clean Co(0001), tetrakis(ethylmethylamido)hafnium adsorbed, 1.47 nm² cell / r2SCAN+rVV10 / shortest distance from the molecule's Hf to the surface's Co 2.62 Å / shortest distance from the molecule's N to the surface's Co 2.08 Å / elongation of the molecule's most stretched Hf-N bond on adsorption 9 % / net Bader charge of the adsorbed molecule 0.00 e